First-principles data

formula; space group; functional; energy offset between the first and second valence bands [eV]
K3CdCl5; I4/mcm; r2SCAN+rVV10; 0.06
NaLiV2O6; C2/c; DFT-r2SCAN; 0.00
YTaON2; P1; DFT-r2SCAN; 0.03
ThHTeI; R3m; r2SCAN+rVV10; 0.32